| Crystal | Space group | Functional | Electronic permittivity by r2SCAN |
|---|---|---|---|
| Br4 Na2 Pd1 | #12 | DFT (r2SCAN) | 3.58 |
| spinel MgIn<sub>2</sub>Se<sub>4</sub> | - | DFT (r2SCAN) | 6.82 |
| Br6 Cs2 Po1 | #164 | DFT (r2SCAN) | 3.82 |
| Ag2 Cs1 P1 S4 | #15 | DFT (r2SCAN) | 5.04 |
| C2 N2 S2 Sr1 | #115 | DFT (r2SCAN) | 3.06 |
| Ca3GeTe4 | R3m | DFT (r2SCAN) | 8.21 |
| Ca1 Ga2 I4 | #12 | DFT (r2SCAN) | 5.94 |
| I1 Nb1 O2 | #40 | DFT (r2SCAN) | 6.30 |
| tetragonal NbO(PO<sub>4</sub>) | - | DFT (r2SCAN) | 3.89 |
| Ga1 S4 Tl1 Y2 | #166 | DFT (r2SCAN) | 6.89 |
| Br6 Cs2 La1 Na1 | #87 | DFT (r2SCAN) | 2.93 |
| AgGaGeSe4 | I-4 | DFT (r2SCAN) | 7.59 |
| Li2 O5 Sn2 | #12 | DFT (r2SCAN) | 3.46 |
| Cu1 S2 Y1 | #156 | DFT (r2SCAN) | 7.72 |
| Ge1 O4 Ti1 | #119 | DFT (r2SCAN) | 4.87 |
| ordered CsBr<sub>0.5</sub>Cl<sub>2.5</sub> | #10 | DFT (r2SCAN) | 3.31 |
| Cs4 O3 Pb1 | #4 | DFT (r2SCAN) | 3.83 |
| La3 P1 Se3 | #221 | DFT (r2SCAN) | 8.18 |
| Cs4 Hg1 P2 | #166 | DFT (r2SCAN) | 4.88 |
| B1 Li1 O4 Zn2 | #31 | DFT (r2SCAN) | 3.35 |
| B1 K1 Na2 P2 | #139 | DFT (r2SCAN) | 4.23 |
| H2 Rb2 Se1 Te1 | #6 | DFT (r2SCAN) | 3.89 |
| Br1 H4 I3 Sr4 | #156 | DFT (r2SCAN) | 3.35 |
| Na2 Te1 | #225 | DFT (r2SCAN) | 3.89 |